Simulation summary

According to rev-vdW-DF2, GeAs4STe6 (space group P-3m1, trigonal) (+1.5% equibiaxial strain in (0001)) has a V/N of 27.1 Å^3/atom.